Ba2Zn4Mn2As2Te5 (I-4m2, tetragonal), temperature: 800, phases: crystal by r²SCAN+rVV10 => DFT-MD volume of the crystalline solid at 800 K 28.46 Å³ per atom